Simulation summary

initially bare W(110), then modified (added H: 14.2 per nm²), recoil ejection of W from the surface, kick along the outward normal to the W atom, which has 10 W-W and 3 W-H bonds to the surface and lies 1.10 Å below the highest atom, 0.85 nm² cell at 0 K
functional: r2SCAN molecular dynamics
remark: this method missed its lab check on differences between elements' cohesive energies; the free atom's calculated spin isn't the real one's; it probably has to squeeze past another atom
recoil energy threshold: 11.1 eV
minimum recoil energy for ejection over the removal energy at frozen geometry: 1.11

D024 HfPt3 (P63/mmc, no. 194), r2SCAN-relaxed structure
functional: PBEsol + Boltzmann transport with a constant mean free path
remark: the same calculation in r2SCAN missed its lab check; a component's sign depends on the scattering that is assumed
ordinary low-field Hall coefficient RH for B ∥ a at 295 K (negative for electrons): -14.5 ×10⁻¹⁰ m³/C
low-field ordinary Hall coefficient RH at 295 K for B ∥ c: 52.3 ×10⁻¹⁰ m³/C
directionally averaged low-field Hall coefficient R0 at T = 295 K: 7.80 ×10⁻¹⁰ m³/C

lithium–cadmium neutral-atom pair in isolation, lowest-lying state found, central collision (b = 0), energy in the centre-of-mass frame
functional: scalar-relativistic Hartree-Fock
remark: not checked against measurements
closest-approach distance at 1 eV: 2.179 angstrom
closest-approach distance at 3 eV: 1.782 angstrom
closest-approach distance at 10 eV: 1.339 angstrom
closest-approach distance at 30 eV: 1.026 angstrom
closest-approach distance at 100 eV: 0.744 angstrom
closest-approach distance at 300 eV: 0.514 angstrom

Si(100)-(2×1), with one OH and one H on each dimer, and every OH on the same side of the row, reaction O-H* + GaMe3 → O-GaMe2* + CH4 (first ligand exchange), 1.18 nm² cell
functional: RPBE//r2SCAN+rVV10
remark: not checked against measurements; includes a rearrangement after desorption
desorption energy of the volatile product: -0.29 eV